Calculated properties

OsSn2 (I4/mcm), -1.5% [100] uniaxial strain / PET-MAD-S 1.6 (machine-learned potential) / atomic volume 19.5 A^3/atom
ordered Ge0.875Si0.125C (R3m) / GFN1-xTB (tight binding) / near-Fermi-level density of states (DOS, window half-width ≈ 0.4 eV) 0.191 states/eV per atom